As measured, CaV2O6 (C2/m) has a static permittivity of 10.2 (ceramic, microwave frequency). CaV2O6 (C2/m, no. 12) was studied in HSE06+D3, where its static dielectric constant ε_0 equals 10.7.